First-principles data

[rev-vdW-DF2//r²SCAN+rVV10] otherwise clean Ge(001)-2×1 under +1.5% in-plane strain, reaction SiH3* → SiH2* + H* (decomposition of an adsorbed fragment; the group's H moves to a surface Ge atom that is three or more bonds from its site, and its Si atom bonds to a surface Ge atom that is two bonds from its site) at the two atoms of one dimer (Ge-SiH3 and Ge-H), 2.64 nm² slab cell (remark: r2SCAN+rVV10 missed its lab check on barriers; a lower path may exist; other bonds change too; the products lie above the transition state; the saddle covers only part of the step): activation energy = 1.26 eV
[r²SCAN+rVV10] pristine IrO2(110) surface, etch step *Ir + *OH + HF(g) → *Ir-F + H2O(g) (HF turning OH into H2O; once the site has reacted with 1 HF), lateral cell area of 1.20 nm² (remark: not checked against measurements; a better way to the gas may need less; a structure isn't fully relaxed; other bonds change too): energy to desorb the gaseous product = 2.71 eV
[LC-ωPBE-D3(BJ)/SMD//B3LYP-D4] rupture of the Si–Si bond in Si(SiH3)2F-SiH3 (a cluster representing silicon) by hydrolysis in aqueous medium with NH3 as promoter, 3 additional explicit water molecules, 1 M etchant, associative mechanism (remark: this method missed its lab check; in ωB97M-V/SMD it lies below a neighboring minimum, so is no barrier from that side): G(TS3, H transfer) − G(isolated reactants) at 25 °C = 54.0 kJ mol⁻¹
[r²SCAN+rVV10] one Rh adatom at the A step of Pt(111), the step with a square microfacet (remark: functionals disagree on its spin; the slab's magnetism may be an artefact): ΔE(terrace → step foot) = -1.191 eV
[PBEsol on r²SCAN geometries] Ni2Al3 (space group P-3m1), Hf impurity, Δμi ≤ 0 and vacancy E_f ≥ 0 as the only bounds on the rich limits, no limits from other compounds (remark: the same calculation in r2SCAN missed its lab check; this route is in doubt): equilibrium activation energy for diffusion by the Al vacancy mechanism, relative to its most stable site (Ni-rich limit) = 2.53 eV, equilibrium activation energy for diffusion by the Al vacancy mechanism, relative to its most stable site (Al-rich limit) = 3.57 eV
[optB86b-vdW on r²SCAN geometries] ZrB2 (space group P6/mmm), Ta migration by the vacancy mechanism, on Zr's site, paired with a vacancy of Zr (remark: not checked against measurements; activation energies built on it missed their lab check): migration barrier within the (001) plane = 6.86 eV, upper bound on the barrier to 3D long-range migration, Em = 8.36 eV, maximum saddle-point energy of the dopant-moving jumps, with the lowest dopant–vacancy pair as zero = 6.86 eV
[RPBE on r²SCAN geometries] Ti substituting for Mo in amorphous Mo2C, sample mean, one value per site (remark: not checked against measurements; a learned potential made the glass): site-substitution energy against elemental bulk Ti and Mo = -0.99 eV
[HSE06-D3(BJ)//r²SCAN+rVV10] (0001)-oriented β-Si3N4 covered by NH2 and NH species at respective areal densities of 6.0 and 6.0 per nm², etch step (*N)2(*NH)Zr(NH2) + HF(g) + H2O(g) → (*N)2(*NH)ZrF + H2O(g) + NH3(g) (HF replacing NH2, with H2O as the proton's relay; Zr in place of the reacting Si atom; the site also has a dative bond to *NH), periodic slab with a lateral area of 1.50 nm² (remark: r2SCAN+rVV10 missed its lab check on barriers; a barrierless path may exist; a higher saddle may lie on the way; the saddle covers only a later part of the step; the saddle covers only part of the step; the saddle may be that of another motion): ΔE‡_rev (adsorbed products → TS) = 0.20 eV
[PBE0-D3(BJ)/SMD//B3LYP-D4] reaction of SiH2F-SiH3 (a silicon cluster model) with H3O⁺ in water that hydrolyzes the Si–Si bond, 3 additional explicit water molecules, 1 M etchant, associative mechanism (remark: this method missed its lab check; probably too high, as the hydronium must stay beside the bond): effective activation Gibbs energy at 25 °C (maximum rise above the lowest preceding minimum, reactants included) = 149.4 kJ mol⁻¹, log10 of the reaction rate per bond in 1/s from the Eyring equation at 25 °C with 1 M etchant = -13.4
[r²SCAN ΔSCF on r²SCAN+rVV10 geometries] bare Mo(110), C atom (in C10H9Ni; bonded to H and 2 C, and to 2 Mo of the surface) of reacted NiCp2 (split into C10H9Ni (on Mo) and H (on Mo)), coverage 0.89 per nm² (remark: not checked against measurements; other products may be lower): work-function-corrected C 1s binding energy shift vs. C with 4 bonded H neighbours in CH4 vapour (Φ of the adsorbate-free surface added) = -2.26 eV, C 1s binding-energy shift excluding final-state relaxation, with the pre-adsorption surface work function added (reference: C bonded to 4 H in gas-phase CH4) = 2.17 eV, final-state (FS) term of the C 1s CLS (ref. C bound to 4 H in CH4 gas, adsorbate-free surface WF added) = -4.43 eV
[PBEsol ΔSCF on r²SCAN+rVV10 geometries] monoclinic HfO2(-111) hydroxylated to 2.3 bridged and 2.3 terminal OH groups/nm², O atom (in C6H19N3OTa; bonded to H and Ta, and to Hf of the surface; donating an H bond to O) of the adsorbed product of the step O-Ta(NMe2)4* + H2O → O-Ta(NMe2)3(OH)* + HNMe2 (earlier: Ta(NMe2)5 binds at O-H and loses NMe2 as HNMe2), θ = 0.76 nm⁻² (remark: not checked against measurements; the product may have lower forms): O 1s BE shift from O with 2 bonded H neighbors in H2O vapor = -3.42 eV
[DFT (r2SCAN)] a-InGaZnO (In:Ga:Zn = 1:3:2), O atom (bonded to 1 In, 1 Ga and 2 Zn; 2.93 Å from the defect) at an O vacancy holding two H (charge 0; as two H on metals; the missing O was bonded to 2 Ga and 2 Zn; nearest metals Zn at 1.9 Å, Ga at 2.0 Å, Ga at 2.1 Å, Zn at 2.4 Å and Zn at 3.4 Å) (remark: such values missed their lab check; a learned potential made the glass): ¹⁷O QCC (C_Q) = 4.11 MHz, asymmetry ηQ of the quadrupole coupling tensor = 0.21
[DFT (PBEsol)] Re (rhenium) (space group P6_3/mmc), fully relaxed (0001)[2-1-10] shear deformation (remark: in r2SCAN the structure is unstable, or nearly so, even before it's strained): τ_true at shear strain γ = 1.4% = 2.46 GPa, τ_true at shear strain γ = 3.5% = 6.07 GPa, τ_true at shear strain γ = 7% = 11.8 GPa, τ_true at shear strain γ = 10.5% = 16.4 GPa, τ_true at shear strain γ = 12.2% = 17.8 GPa, τ_true at shear strain γ = 14% = 18.2 GPa
[rev-vdW-DF2] *Al(C2H5)2 + *RuCl2(CO)3 → *Al(C2H5)2Cl + *RuCl(CO)3 on the mixed Al/Ru-terminated RuAl(110) surface (remark: this method puts whole depositions too far uphill): energy change of the surface reaction, each species adsorbed on its own = -0.89 eV
[r²SCAN + one-dimensional multiphonon theory with HSE06 coupling] tetragonal strontium titanium trioxide, cobalt atom occupying a titanium lattice site, spin magnetic moments of 1 and 2 μB in charge states 0 and -1, respectively, metastable in charge state -1 (remark: the spin is unsure; a lower electronic state was found; the carrier changes its orbital on the way; depends on the cell's size; may include a distortion of the host itself; from an extrapolated curve; depends on where the coupling is taken; such values missed their lab check badly, and real capture can be far faster): direct nonradiative multiphonon electron capture cross section at room temperature, initial charge state 0 = 3e-15 cm²
[rev-vdW-DF2] outward diffusion of N at the Si/Ti-terminated Ti5Si3(0001) surface, the most weakly bound atom of an adsorbed layer of 4.2 N atoms/nm² (2 per cell), with the others left on the surface, from its most stable site up to 2.15 Å deep to that on the surface (remark: not checked against measurements; a whole plane shifted sideways, so it may depend on the slab's size; a lower route may have been missed; rough, as the saddle is mainly a motion of other atoms): zero-point vibrational energy (ZPVE) correction to the barrier height = -0.02 eV, pre-exponential factor k0 of the rate coefficient at 300 °C = 8.5e+12 s⁻¹
[rev-vdW-DF2] reaction Ir(EtCp)(chd)(g) + 39/2 O3(g) → Ir(s) + C6H6(g) + 7 CO2(g) + 39/2 O2(g) + 11/2 H2O(g), chd: 1,3-cyclohexadiene (remark: this method missed its lab check, putting depositions too far uphill): reaction energy without zero-point or thermal corrections = -66.84 eV, thermodynamic driving force as ΔG of reaction at 200 °C, each gas at 1 bar = -75.28 eV, thermodynamic driving force as ΔG of reaction at 300 °C, each gas at 1 bar = -77.10 eV, thermodynamic driving force as ΔG of reaction at 400 °C, each gas at 1 bar = -78.87 eV
[transition-state theory with Eckart tunneling on ωB97M-V//ωB97X-D3(BJ)] SnCl4 + CH3C(O)OH → Sn(CH3C(O)O)Cl3 + HCl (protonolysis, gas phase) (remark: this method missed its lab check on rates): base-10 logarithm of the limiting high-pressure rate constant k∞ in cm³ molecule⁻¹ s⁻¹ at 100 °C = -20.1, base-10 logarithm of the limiting high-pressure rate constant k∞ in cm³ molecule⁻¹ s⁻¹ at 200 °C = -18.9, base-10 logarithm of the limiting high-pressure rate constant k∞ in cm³ molecule⁻¹ s⁻¹ at 300 °C = -18.1, base-10 logarithm of the limiting high-pressure rate constant k∞ in cm³ molecule⁻¹ s⁻¹ at 400 °C = -17.5
[B3LYP-D4/C-PCM] the fourth transition state in the aqueous cleavage of the Si-O bond of Si(OSiH3)F2-OSiH3 (a cluster model of SiO2) by acid hydrolysis with H3O⁺, 6 further explicit waters, etchant at 1 mol/L, associative path; at this point: Si-O breaks: Si-O bond distance (bond to the leaving group) = 2.290 Å, imaginary frequency magnitude = 136 cm^-1
[r²SCAN ΔSCF on r²SCAN+rVV10 geometries] (1-102) face of alpha-phase Al2O3, hydroxylated to 4.1 terminally bound and 4.1 bridge-bonded OH per nm², N atom (bonded to 2 H and C, and to Al of the surface; donating 2 H bonds to O) of intact adsorbed aniline, θ = 0.82 nm⁻²: N 1s core-level binding energy (CLBE, from the surface's pre-adsorption vacuum level, aligned to one measured peak) = 404.54 eV
[r²SCAN+rVV10] a shorted capacitor of polar (Pca21) HfO2 (111) between Ru(0001) electrodes, 6 cation planes thick, hcp Ru strained to fit the film, abrupt single-domain model, polarization counted from cubic fluorite, polarized from bottom to top, with one O vacancy just above cation plane 4 from the bottom (by its place in the cubic fluorite), on a site that is threefold in the bulk, one per 45 Å², neutral cell, planes counted from the interface that the polarization points away from (remark: not checked against measurements; the defect may be spread over several sites): change in band position relative to the Fermi level in cation plane 1 on introducing the defect = -0.34 eV, change in band position relative to the Fermi level in cation plane 2 on introducing the defect = -0.80 eV, change in band position relative to the Fermi level in cation plane 3 on introducing the defect = -1.23 eV, change in band position relative to the Fermi level in cation plane 4 on introducing the defect = -0.98 eV, change in band position relative to the Fermi level in cation plane 5 on introducing the defect = -0.60 eV, change in band position relative to the Fermi level in cation plane 6 on introducing the defect = -0.12 eV
[DD-PBE0 on HSE06 geometries] GaN (gallium mononitride), pair made of a nitrogen monovacancy and an indium atom occupying a gallium lattice site, charge +2, spin 1/2, about Cs symmetry, nucleus: Ga with 4 N at 1.94 to 1.95 Å, 3.29 Å from the atom with the most spin, mean of 2 alike: ∫(ρ↑ − ρ↓) dV over the atom's Voronoi cell = 0.004 electrons
[DFT (r2SCAN)] interstitial H in amorphous In2O3 (in cells of 150 atoms), site-averaged value (remark: a learned potential made the glass; not checked against measurements): lowest single-hop oxygen-to-oxygen proton migration barrier, charge +1 = 0.76 eV
[ωB97X-D3(BJ)] homogeneous gas-phase protolytic reaction between GeH2I2 and HI producing GeHI3 and H2: Ge-I distance (new bond, first product) = 2.47 Å, Ge–I Mayer bond order in the first product (new bond) = 1.08, first product's Hirshfeld charge on germanium = 0.24 e, length of the new H-H bond in the second product = 0.76 Å, bond order (Mayer) of the H-H bond created in the second product = 1.00
[r²SCAN+rVV10//rev-vdW-DF2] reaction Al(N(CH3)2)(Me-amd)* → Al(N(CH3)2)* + Me-amd* on Al/Cu-terminated η2-CuAl(001) (axes b < c < a), Me-amd: N,N'-dimethylacetamidinate (remark: this method puts whole depositions too far uphill): energy change of the surface reaction, each species adsorbed on its own = -0.25 eV
[PBEsol on r²SCAN geometries] V2AlC (vanadium aluminium carbide) (space group P6_3/mmc), diffusion of interstitial beryllium (remark: not checked against measurements): migration barrier within the (001) plane = 0.99 eV, upper bound on the barrier to 3D long-range migration, Em = 3.49 eV, solution energy at the highest saddle point, relative to bulk Be = 2.91 eV
[DFT (r2SCAN)] amorphous ternary oxide containing gallium and zinc in a mole ratio of 1 to 2, Zn atom (neighbours O at 1.93, 2.00 and 2.01 Å; H at 1.59 Å; nearest metal Zn at 2.74 Å; 1.59 Å from the defect) at an O vacancy holding one H (charge -1; as H on metal; the missing O was bonded to 1 Ga and 3 Zn; nearest metals Ga at 1.7 Å, Zn at 1.9 Å, Zn at 2.1 Å, Zn at 2.3 Å and Ga at 3.5 Å) (remark: not checked against measurements; a learned potential made the glass; metals trap two of the electrons, and in HSE06 such forms are almost never as stable as charge +1; without the cell's charged background, about 0.2 eV higher per unit of positive charge; with the core hole its sign may differ): Zn 1s XPS binding energy shift (initial-state approximation) referenced to the mean of all Zn sites in the defect-free film = 0.35 eV, change in the atom's initial-state Zn 1s binding energy on introducing the defect = -0.08 eV
[rev-vdW-DF2//r²SCAN+rVV10] aluminum (100) surface, bare before adsorption, with 12.6 × 10¹⁴ N atoms/cm² adsorbed, removal of one surface atom as Al(g), lateral cell area of 1.27 nm² (remark: not checked against measurements; a rebuilt layer, which a real surface needn't reach; an upper bound): minimum removal energy over the sites sampled, any ligands coming from the surface = 3.35 eV
[DFT (r2SCAN)] amorphous ternary oxide containing indium and zinc in a mole ratio of 1 to 5, O vacancy with one H 2.1 Å away (charge 0; as H on metal; the missing O was bonded to 4 Zn; the metals nearest to the vacant site are Zn at 1.9 Å, Zn at 2.0 Å, Zn at 2.1 Å, Zn at 2.4 Å and Zn at 2.7 Å) (remark: not checked against measurements; a learned potential made the glass; it may ionize in a larger cell; this form is never the stable one in HSE06): In, Ga and H hyperfine-induced ESR width (SD of the full spectrum about its centre) = 17.9 mT, rms width of the whole ESR spectrum from In, Ga and H hyperfine coupling with the dominant nucleus omitted = 9.4 mT, spin participation ratio (as a fraction of a cell of about 150 atoms) = 0.094
[all-electron r²SCAN ΔSCF on r²SCAN+rVV10 geometries] gaseous butanethiol (BuSH), C atom (bonded to 2 H, C and S), free gas-phase molecule: C 1s BE shift from C with 4 bonded H neighbors in CH4 vapor = 0.43 eV
[r²SCAN+rVV10] unsupported (100) nanosheet comprising 6 cationic layers of antipolar Pbca-Hf0.5Zr0.5O2, indexed on a 10.0 × 5.2 × 5.1 Å cell, Hf and Zr in alternate planes, with 1 × (3 O replaced by 2 N) on each face per 27 Å² cell (remark: not checked against measurements): average bond length of 4-fold coordinated N at the surface with the higher vacuum level = 2.17 Å, Bader charge averaged over N atoms bound to 4 cations on the face of higher vacuum level = -1.72 e, average bond length of 2-fold coordinated O at the surface with the higher vacuum level = 2.03 Å, Bader charge averaged over O atoms bound to 2 cations on the face of higher vacuum level = -1.30 e
[HSE06 on r²SCAN geometries] amorphous ternary oxide containing indium and gallium in a mole ratio of 2 to 1, O vacancy (charge +1; the missing O was bonded to 2 In and 1 Ga; nearest metals Ga at 1.8 Å, In at 2.1 Å, In at 2.3 Å, In at 3.2 Å and Ga at 3.3 Å) (remark: not checked against measurements; a learned potential made the glass; the structure isn't a minimum in HSE06; it may ionize in a larger cell; this form is never the stable one in HSE06): In, Ga and H hyperfine-induced ESR width (SD of the full spectrum about its centre) = 106.1 mT, rms width of the whole ESR spectrum from In, Ga and H hyperfine coupling with the dominant nucleus omitted = 70.6 mT, spin participation ratio (as a fraction of a cell of about 180 atoms) = 0.055